## amorphous SiO2 with 4.1 OH per nm², band of the bend of OH bonded to Si (mixed with the motion of the slab's own bonds; the higher in wavenumber of 2 such; one mode per cell) at the reacting site before the step O-H* + Si(nPr)Cl3 → O-Si(nPr)Cl2* + HCl, 1.5 nm² cell
DFT-PBEsol results
remark: not checked against measurements; one small patch, and a learned potential made the glass; less sure, as it couples to atoms that were held; rough, from few k-points
infrared intensity (per cell, summed over both in-plane directions): 280 km/mol

## otherwise H-covered Si(001)-2×1, band of the rock of GeH2 bonded to two Ge (mixed with the motion of the slab's own bonds; rock of GeH3 bonded to Ge; one mode per cell) at the reacting site after the step Ge2H6(g) → Ge2H5* + H* (at the two atoms of one dimer (bare Si and bare Ge)), 2.4 nm² cell
r2SCAN+rVV10 results
remark: not checked against measurements; the product may have lower forms; less sure, as it couples to atoms that were held
infrared intensity (per cell, field normal to the surface): 0.9 km/mol